Calculated properties

HISS predicts that interstitial hydrogen near the interface of an Al₂O₃ layer on In-terminated InP(001) (0.3 Å into the InP from interface 2, the lower cation-terminated (001) face of InP against Al2O3, bonded to 1 O at charge +1, bonded to 1 O at charge -1) (remark: one site in one model; one charge is only metastable; includes a wider rearrangement of the stack; the H stays a proton, with its electrons on the stack's own atoms; the same calculation in HSE06 missed its lab check) has a transition level above valence band of InP (+1/0) of 1.91 eV.

PBEsol on r2SCAN geometries predicts that interstitial Pt in amorphous HfO₂ (charge -1, Fermi level at the gap centre, ⟨lowest-energy site⟩ averaged over the simulation cells) (remark: not checked against measurements; a learned potential made the glass; the glass settled further in some cells) has a solution energy (against bulk Pt) of 3.49 eV and a solution energy (against a free Pt atom) of -2.92 eV.

HSE06 ΔSCF on r2SCAN+rVV10 geometries gives a surface Al atom (bonded to 3 O, and to Br of the adsorbate; 0.2 Å above the adsorbate-free surface's top heavy atom) beside intact adsorbed Br2 on bare α-Al2O3(0001) (coverage 0.73 per nm²) (remark: its lab check passed, but had no case like this; its calibration, in a metal, may not carry over) a core-level Al 2p3/2 binding energy (from the vacuum level of the adsorbate-free surface, calibrated to one measured line) of 78.82 eV.

ωB97M-V/SMD//B3LYP-D4 predicts that the attack by water, facilitated by aqueous H₂PO₄⁻, that cleaves the Si–N linkage of a Si(NH₂)₃-N(SiH₃)₂ cluster representing silicon nitride (associative pathway, 3 additional explicit waters, etchant concentration 1 mol/L) (remark: this method missed its lab check; another of the molecules may react from a side branch more easily; a lower path may exist; ωB97M-V's Si-N barriers are far below those from measured etch rates) has a Gibbs energy barrier at 25 °C (largest rise from the reactants or any minimum reached first) of 50.8 kJ/mol and a log10 of the Eyring rate per bond in s⁻¹ (25 °C, 1 mol/L of etchant) of 3.9.

r2SCAN ΔSCF on r2SCAN+rVV10 geometries predicts that a C atom (in C10H16, which has no bond to the surface; bonded to 3 H and C; one of 5 alike) of reacted Sr(C5Me5)2 (split into C10H15Sr (on O) and C10H16 (with H from the slab, with no bond to the surface)) on (101)-oriented α-cristobalite SiO₂ with a single-silanol surface concentration of 4.9 × 10¹⁴ cm⁻² (0.61 nm⁻² coverage) (remark: not checked against measurements; other products may be lower) has a core-level C 1s binding-energy shift (relative to C bonded to 3 H and C in gaseous Sr(C5Me5)2) of 0.12 eV, an initial-state part of the C 1s shift (relative to C bonded to 3 H and C in gaseous Sr(C5Me5)2) of 0.51 eV and a final-state (screening) part of the C 1s shift (relative to C bonded to 3 H and C in gaseous Sr(C5Me5)2) of -0.39 eV.

r2SCAN+rVV10 gives the reaction CoCp2 → Co(C5H5)* + C5H5* (dissociative adsorption) on bare W(110) (1.13 nm² cell) (remark: not checked against measurements) a reaction energy (from the separated reactants to the product) of -5.55 eV.

rev-vdW-DF2 gives solid Ti(C9H19O4Si2)2(OSiMe3)2 (C9H19O4Si2 has SMILES C[Si](C)(C)OC(=O)C=C([O-])O[Si](C)(C)C) (molecular crystal, sp. gr. C2/c, Z(primitive) = 2, assumed isotypic with the Zr analogue) (remark: this method missed its lab check on differences between like compounds; this functional's sublimation energies depend on the pseudopotentials) a static sublimation energy (no vibrations) of 135.5 kJ/mol, a sublimation enthalpy at 298 K of 131.5 kJ/mol, an energy to separate the crystal into unrelaxed molecules of 162.8 kJ/mol and an energy change of a free molecule on relaxing from its shape in the crystal of -27.3 kJ/mol.

r2SCAN gives an In atom (bonded to 5 O; 3.58 Å from the defect) at an O vacancy holding one H (charge +1; as H on metal; the missing O was bonded to 2 In and 2 Ga; nearest metals Ga at 1.9 Å, In at 2.1 Å, In at 2.3 Å, Ga at 2.5 Å and Ga at 3.7 Å) in amorphous In-Ga-O with In:Ga = 1:2 (remark: not checked against measurements; a learned potential made the glass; the structure isn't a minimum in HSE06; without the cell's charged background, about 0.2 eV higher per unit of positive charge; with the core hole its sign may differ) an initial-state In 1s binding-energy shift (relative to its element's mean in the defect-free film) of 0.48 eV and an initial-state In 1s binding-energy shift (relative to the same atom without the defect) of 0.04 eV.

DD-RSH-CAM gives a Si-for-O substitution in HfO₄Zr (P1̄) (ordered alloy, 2i site coordinated by 1 Hf, 2 Zr and 1 O, mean distance 2.20 Å) (remark: this charge state isn't settled) a distance from the Si atom to its nearest neighbour, Hf (charge -3) of 2.46 Å and a displacement of the Si atom from the lattice site (charge -3) of 1.29 Å.

HISS gives H_i in the interfacial region of GeO₂ on Ge(111) (1.5 Å from interface 1 in a-GeO₂, bonded to 1 O for q = +1 and to 1 O for q = -1) (remark: one site in one model; the H stays a proton, with its electrons on the stack's own atoms; the same calculation in HSE06 missed its lab check) a transition level above valence band of Ge (+1/0) of 0.60 eV and a transition level above valence band of Ge (0/-1) of 0.85 eV.

transition-state theory with Eckart tunneling on ωB97M-V//ωB97X-D3(BJ) gives the gas-phase protolysis Pt(MeCp)(CH3)3 + HBr → Pt(MeCp)(CH3)2Br + CH4 (remark: this method missed its lab check on rates) a log10 of the rate constant in cm³ molecule⁻¹ s⁻¹ (100 °C, high-pressure limit) of -27.0, a log10 of the rate constant in cm³ molecule⁻¹ s⁻¹ (200 °C, high-pressure limit) of -24.2, a log10 of the rate constant in cm³ molecule⁻¹ s⁻¹ (300 °C, high-pressure limit) of -22.4 and a log10 of the rate constant in cm³ molecule⁻¹ s⁻¹ (400 °C, high-pressure limit) of -21.1.

HSE06 gives polar orthorhombic (Pca21) Hf0.75Zr0.25O2 with Gd on 12.5% of the cation sites and compensating vacancies on 3.12% of the O sites (stress-free, one quasi-random Hf21Zr7Gd4O62 cell) (remark: not checked against measurements) a lattice constant a of 5.276 Å, a lattice constant b of 5.087 Å and a lattice constant c of 5.139 Å.

HISS gives near-interface C interstitial in nitrided SiO₂/4H-SiC on the polar faces (0.6 Å into the amorphous SiO2 from interface 2, the C face, (000-1), of 4H-SiC against nitrided SiO2, bonded to 1 N + 1 O + 1 Si at charge +2, bonded to 1 N + 1 O + 2 Si at charge -2) (remark: one site in one model; one charge is only metastable; includes a wider rearrangement of the stack; the same calculation in HSE06 missed its lab check) a transition level above valence band of 4H-SiC (-1/-2) of 4.26 eV.

r2SCAN gives an O atom (bonded to 4 Ga; to 3 Ga without the defect; 2.29 Å from the defect) at interstitial H (charge -1; as H on metal; nearest metals Ga at 1.6 Å, Ga at 1.8 Å, Ga at 2.8 Å, Ga at 2.8 Å and Ga at 3.0 Å) in amorphous-phase Ga₂O₃ (remark: not checked against measurements; a learned potential made the glass; usually not the lowest form at this charge; includes a lasting rearrangement of the glass; without the cell's charged background, about 0.2 eV higher per unit of positive charge; with the core hole its sign may differ) an initial-state O 1s binding-energy shift (relative to its element's mean in the defect-free film) of 0.16 eV and an initial-state O 1s binding-energy shift (relative to the same atom without the defect) of 0.07 eV.

B3LYP-D4/C-PCM predicts that the second intermediate in the aqueous cleavage of the B-N bond of B(NH2)(OH)-NHB(NH2)2 (a cluster model of boron nitride) by water (helped by H3PO4) (3 further explicit waters, etchant at 1 mol/L, associative path; at this point: adduct) has a B-N distance (bond to the leaving group) of 1.520 Å.

RPBE on r2SCAN geometries gives an Pd atom occupying an Ir site in amorphous Ir₄₅Ta₅₅ (average over sites) (remark: the same calculation in r2SCAN missed its lab check; a learned potential made the glass; only 2 sites gave a value; sites were chosen for an easy hop of the host's atom) an activation energy of the vacancy hop relative to Ir's own (barrier difference less binding) of -0.21 eV.

r2SCAN predicts that interstitial boron (B) at the coincident interface between N-terminated wurtzite AlN(0001̄) and NiAl(110) (most stable interstitial site that displaces no host atom, one solute atom per 0.93 nm², matched at 8:11 surface cells, rotated by 12.4°, AlN strained by 3.7% and -2.7%) (remark: not checked against measurements; an idealized interface, with no sites tried inside the AlN) has a segregation energy from an interstitial site in bulk NiAl (negative if bound) of -2.32 eV.

r2SCAN on r2SCAN+rVV10 geometries predicts that a C atom (in C6H18N3Sn; bonded to 3 H and N; C-N 1.45 Å; one of 4 alike) of reacted Sn(NMe2)4 (split into C6H18N3Sn (on In) and C2H6N (on P)) on pristine InP(110) (0.68 nm⁻² coverage) (remark: other products may be lower) has a Bader charge of C (ground state) of 0.40 e, a Bader charge of C (with the core hole, counting its charge) of -0.75 e, an adsorbate's gain of Bader electrons with the core hole (which overstates the charge transfer) of 0.20 and a range of the initial-state C 1s shifts over the like atoms (highest less lowest) of 0.25 eV.

RPBE ΔSCF on r2SCAN+rVV10 geometries predicts that a surface Ta atom (bonded to 10 Ta, and to 2 C and 2 O of the adsorbate; level with the adsorbate-free surface's top heavy atom) beside the adsorbed product of the step Mo(CO)6 → Mo(CO)5* + CO* on clean (110) surface of tantalum (0.81 nm⁻² coverage) (remark: its lab check passed, but had no case like this; the product may have lower forms) has a core-level Ta 4f7/2 binding energy (from the Fermi level, calibrated to one measured line) of 22.32 eV and a core-level Ta 4f7/2 binding-energy shift (relative to the substrate's own line) of 0.76 eV.

r2SCAN-D4/SMD//B3LYP-D4 predicts that the aqueous cleavage of the Si-Ge bond of SiH2(OH)-Ge(SiH3)3 (a cluster model of SiGe) by HF2⁻ (3 further explicit waters, etchant at 1 mol/L, associative path) (remark: this method missed its lab check; the change with temperature is unreliable; rough, as its top isn't a saddle; ωB97M-V's barriers for Ge and SiGe are far above those from measured etch rates) has a log10 of the Eyring rate per bond in s⁻¹ (80 °C, 1 mol/L of etchant) of 5.3.

r2SCAN gives C_O + H near the interface of amorphous Al₂O₃ on amorphous InGa₃Zn₂O₈ (1.0 Å into the a-InGa₃Zn₂O₈ from interface 1) (remark: one site in one model; a metastable level in HSE06; the glass itself may hold the carrier; the passivant doesn't stay bonded at the defect; includes a wider rearrangement of the stack; an unsure charge correction; its depth differs with its charge; the same calculation in HSE06 missed its lab check) a transition level above valence band of amorphous InGa3Zn2O8 (+6/+5) of 0.61 eV and a transition level above valence band of amorphous InGa3Zn2O8 (+3/+2) of 1.70 eV.

ωB97M-V/SMD//B3LYP-D4 predicts that the first transition state in the aqueous cleavage of the Si-O bond of Si(OH)3-OH by water (helped by NH3) (3 further explicit waters, etchant at 1 mol/L, associative path; at this point: Si-O forms) has a Si-O Wiberg bond order (bond to the leaving group) of 0.76, an intrinsic atomic orbital charge on the central Si of 1.89 e, an intrinsic atomic orbital charge on the leaving O of -0.94 e and a Si-O Wiberg bond order (forming bond) of 0.26.

HSE06 on r2SCAN geometries gives an In atom (neighbours O at 2.07, 2.07, 2.12 and 2.17 Å; H at 1.88 Å; nearest metal In at 3.14 Å; 1.88 Å from the defect) at an O vacancy holding one H (charge +1; as H on metal; the missing O was bonded to 3 In; nearest metals In at 2.1 Å, In at 2.2 Å, In at 2.5 Å, Zn at 3.1 Å and Zn at 3.1 Å) in amorphous In-Zn-O with In:Zn = 2:1 (remark: such values missed their lab check, which had only other elements; a learned potential made the glass) a quadrupole coupling C_Q of ¹¹⁵In of 179 MHz and a field-gradient asymmetry η of 0.16.

ωB97X-D3(BJ) (ωB97X-V for some structures) predicts that the reaction Mo(N(CH₃)₂)4(g) + Si₂H₆(g) → Mo(N(CH₃)₂)3(SiH₃)(g) + SiH₃N(CH₃)₂(g) has an activation entropy at 298 K and 1 bar (from separated reactants, triplet path) of -191.5 J/(mol K) and a zero-point contribution to the activation enthalpy (from separated reactants, triplet path) of 10.5 kJ/mol.

r2SCAN predicts that Cl migration by the interstitial mechanism in W2C (P-31m) (remark: not checked against measurements; reaching this path from the most stable site may cost more; by separate channels that join only at a higher energy) has a migration barrier for diffusion within the (001) plane (without zero-point energy) of 1.25 eV and a migration barrier for diffusion within the (001) plane (with zero-point energy) of 1.24 eV.

r2SCAN gives Si on Ga's site next to a vacancy of Ga in wurtzite GaN (P63mc) (charge -1, C1 symmetry, local vibrational mode: the 3rd highest of 6 found about its light atoms, mainly a stretch of N-Si) (remark: the defect has a further local mode, which wasn't calculated; may lie within the host's longitudinal optical band) a share of the mode's kinetic energy (on an N 1.80 Å from the defect's Si) of 0.33, a share of the mode's kinetic energy (on the defect's Si) of 0.13, a share of the mode's kinetic energy (on a nearby N, the higher in share of 2 such) of 0.10, a share of the mode's kinetic energy (on an N 1.79 Å from the defect's Si) of 0.07 and a share of the mode's kinetic energy (on a nearby N, the lower in share of 2 such) of 0.05.

HSE06 predicts that O_i in the interfacial region of Al₂O₃ on Si(001) (1.9 Å inside the Si at interface 2, the lower (001) face against Al₂O₃, bonds to 2 Si in the 0 charge state and to 2 Si in the -2 charge state) (remark: one site in one model; shallow levels aren't counted) has a stable charge across the gap of Si of 0.00 e.

HSE06 ΔSCF on r2SCAN+rVV10 geometries gives a surface O atom (bonded to 2 Hf, and to W of the adsorbate; 0.2 Å below the adsorbate-free surface's top heavy atom) beside reacted WF6 (split into F5H2NW (with NH2 from the slab, on Hf and O) and F (on Hf)) on aminated m-HfO₂(001) with 3.8 bridging NH₂/nm² and 3.8 bridging OH/nm² (0.95 nm⁻² coverage) (remark: its lab check passed, but had no case like this; the surface is metastable, as it has a lower form; other products may be lower) a core-level O 1s binding energy (from the vacuum level of the adsorbate-free surface, calibrated to one measured line) of 535.20 eV and a core-level O 1s binding-energy shift (relative to the substrate's own line) of 0.50 eV.

rev-vdW-DF2 gives the reaction SiH2Cl2* → SiH2Cl* + Cl* on Si-terminated CoSi2(111) precovered with 2.7 Me-amd per nm² (1.49 nm² cell, Me-amd: N,N'-dimethylacetamidinate) (remark: the layer has a lower arrangement that the search missed; the barrier may be too low, as DFT didn't follow the whole path) a Cl-Si distance in the transition state (breaking bond) of 2.78 Å, a magnitude of the transition state's imaginary frequency (rigid slab) of 87 cm-1, a net Bader charge on the adsorbate in the transition state of -0.65 e and a zero-point correction to the forward barrier of -0.03 eV.

transition-state theory with Eckart tunneling on PBE0-D3(BJ)//ωB97X-D3(BJ) predicts that the homogeneous gas-phase protolytic reaction between WO₂Cl₂ and CH₃CH₂OH producing WO₂(CH₃CH₂O)Cl and HCl (remark: the same calculation in ωB97M-V missed its lab check on rates) has a log10 of the rate constant in cm³ molecule⁻¹ s⁻¹ (100 °C, high-pressure limit) of -16.6, a log10 of the rate constant in cm³ molecule⁻¹ s⁻¹ (200 °C, high-pressure limit) of -16.3, a log10 of the rate constant in cm³ molecule⁻¹ s⁻¹ (300 °C, high-pressure limit) of -16.1 and a log10 of the rate constant in cm³ molecule⁻¹ s⁻¹ (400 °C, high-pressure limit) of -15.9.

binary-encounter-Bethe (BEB) theory on G0W0 levels//ωB97X-D3(BJ) predicts that gaseous InH(OH2) (name: aquahydridoindium) (remark: this method missed its lab check) has a peak total electron-impact ionization cross section of 8.02 Å².

rev-vdW-DF2 gives an ordered monolayer of the alkene C12H7F17 (C-H* + R-CH=CH2 → C-CH2CH2R*, R = 1H,1H,2H,2H-perfluorodecyl) on diamond(111), with one H on each top C atom (3.65 molecules per nm², 2 per cell) (remark: not checked against measurements) a reaction energy per molecule (from the uncoated surface and the gas, negative if favourable) of -0.90 eV and a reaction energy per area (from the uncoated surface and the gas, negative if favourable) of -3.3 eV/nm².